BaRu2BP (space group I4mm, tetragonal) by PBEsol -> bulk modulus B 95 GPa